At the HSE06 + SOC level, holes in stannite Ag2CdGeSe4 shows a Seebeck coefficient (1e+18 cm⁻³ doping, 300 K) of 440 μV K⁻¹, a Seebeck coefficient (1e+19 cm⁻³ doping, 300 K) of 264 μV K⁻¹, a Seebeck coefficient (1e+20 cm⁻³ doping, 300 K) of 137 μV K⁻¹ and a Seebeck coefficient (1e+21 cm⁻³ doping, 300 K) of 70 μV K⁻¹.
At the r2SCAN + SOC level, holes in AgBiOS (space group P4/nmm) (remark: The undoped crystal's own electrons and holes change the coefficient by 10 μV/K or more up to 10¹⁸ per cm³ at 600 K and up to 10¹⁹ at 900 K, and the second set's often at heavier doping and lower temperature too. Those values, of which some even have their sign reversed, hang on the gap, and on giving electrons and holes the same relaxation time. r2SCAN usually makes a gap too narrow. HSE06 gives these bands a gap of 1.12 eV) shows a Seebeck coefficient (1e+18 cm⁻³ doping, 300 K) of 582 μV K⁻¹, a Seebeck coefficient (1e+19 cm⁻³ doping, 300 K) of 385 μV K⁻¹, a Seebeck coefficient (1e+20 cm⁻³ doping, 300 K) of 198 μV K⁻¹ and a Seebeck coefficient (1e+21 cm⁻³ doping, 300 K) of 70 μV K⁻¹.
According to r2SCAN + SOC, holes in Sr4Sn4O11 (space group P1) has a Seebeck coefficient (1e+18 cm⁻³ doping, 900 K) of 648 μV K⁻¹, a Seebeck coefficient (1e+19 cm⁻³ doping, 900 K) of 451 μV K⁻¹, a Seebeck coefficient (1e+20 cm⁻³ doping, 900 K) of 254 μV K⁻¹ and a Seebeck coefficient (1e+21 cm⁻³ doping, 900 K) of 75 μV K⁻¹.
At the DFT-HSE06 level, Ga 2p3/2 core electrons in GaAlO3 (space group R32) shows a core-electron binding energy (CEBE) measured from the VB top of 1111.82 eV.
According to r2SCAN+rVV10, SrYAgTe2Se (space group Cmcm) has a maximum phonon frequency of 197 1/cm, a frequency of the highest longitudinal optical (LO) mode at the Γ point of 197 1/cm, an average phonon frequency of 107 1/cm, a ΘD from the first moment of the phonon DOS of 205 K, a widest gap in the phonon density of states of 0 1/cm and a zero-point energy correction of 19.8 meV atom⁻¹.
At the DFT-r2SCAN level, Ag2BeSnS4 (space group I-4) (remark: without LO-TO splitting) shows a top zone-centre optical mode of 505 1/cm.
According to HSE06 + SOC, holes in ordered CdTe0.75Se0.25 (space group P-43m) has a Seebeck coefficient (1e+18 cm⁻³ doping, 900 K) of 626 μV K⁻¹, a Seebeck coefficient (1e+19 cm⁻³ doping, 900 K) of 430 μV K⁻¹, a Seebeck coefficient (1e+20 cm⁻³ doping, 900 K) of 240 μV K⁻¹ and a Seebeck coefficient (1e+21 cm⁻³ doping, 900 K) of 95 μV K⁻¹.
At the PBEsol + SOC level, Ca2MgPt2 (space group Immm) shows an a-axis plasma energy of 5.0 eV, a plasma frequency along the b axis of 4.7 eV and a plasma frequency ωp along c of 3.9 eV.
At the DFT-r2SCAN level, the N 1s core level of Hf5N4 (space group R-3m) (reference: TiN, in space group 225) shows an EB referred to the Fermi level of 397.71 eV, a shift in binding energy of 0.54 eV, an initial-state term of the binding energy shift ΔEB of 0.43 eV and a final-state contribution to the CLS of 0.11 eV.
At the DFT-r2SCAN level, Na6BeS4 (space group P6_3mc) (300 K) shows a 50% quantile of the κL-weighted phonon frequency distribution of 51 1/cm and a 90% quantile of the κL-weighted phonon frequency distribution of 159 1/cm.
At the DFT-r2SCAN level, Mg3Nb2O8 (space group C2/m) (at 600 K) shows a phonon frequency at 50% of cumulative κ_lat (grain size 100 nm) of 93 1/cm and a phonon frequency at 90% of cumulative κ_lat (grain size 100 nm) of 293 1/cm.
At the r2SCAN+rVV10 level, Ba3In2As4 (space group C2/c) (600 K) shows a lattice thermal conductivity along the a axis within a single 100 nm grain of 0.53 W/m-K, a lattice contribution to the thermal conductivity along b within one grain of size 100 nm of 0.57 W/m-K and a c-axis κph within one 100 nm crystallite of 0.45 W/m-K.